Calculated properties

B2GP-PLYP-D3(BJ)//ωB97X-D3(BJ) predicts that the gas-phase dissociation Sn(NEtMe)2 → Sn(NEtMe) + NEtMe (remark: not checked against measurements) has an energy required to break the bond at T = 0 K of 2.60 eV.

r²SCAN-D4//ωB97X-D3(BJ) gives the gas-phase dissociation Ga(SiH3) → Ga + SiH3 (remark: not checked against measurements) an energy required to break the bond at T = 0 K of 2.13 eV.

r²SCAN-D4//ωB97X-D3(BJ) gives the gas-phase dissociation Hmmp → (CH3)2COH + CH2OMe (parent molecule: 1-methoxy-2-methyl-2-propanol) (remark: not checked against measurements) an energy required to break the bond at T = 0 K of 3.13 eV.

PBE0-D3(BJ)//ωB97X-D3(BJ) gives the gas-phase dissociation MoCp(CO)2 → MoCp(CO) + CO (remark: not checked against measurements; a ground state's spin is unsure) an energy required to break the bond at T = 0 K of 2.21 eV.

r²SCAN-D4//ωB97X-D3(BJ) predicts that the loss of CO from W(CO)(NH3) to give W(NH3) in the gas phase (remark: not checked against measurements) has an energy required to break the bond at T = 0 K of 1.91 eV.

r²SCAN-D4//ωB97X-D3(BJ) gives the splitting of a free GeClI3 molecule into neutral GeClI2 and I fragments (remark: not checked against measurements) an energy required to break the bond at T = 0 K of 2.24 eV.

ωB97M-V//ωB97X-D3(BJ) gives the gas-phase dissociation iPrCpH → C5H5 (SMILES [C]1=CC=CC1) + iPr (parent molecule: 1-isopropylcyclopentadiene) (remark: not checked against measurements) an energy required to break the bond at T = 0 K of 4.47 eV.

B2GP-PLYP-D3(BJ)//ωB97X-D3(BJ) predicts that the gas-phase dissociation CH2Ph → Ph + CH2 (parent molecule: benzyl radical) (remark: not checked against measurements; spin-contaminated) has an energy required to break the bond at T = 0 K of 5.13 eV.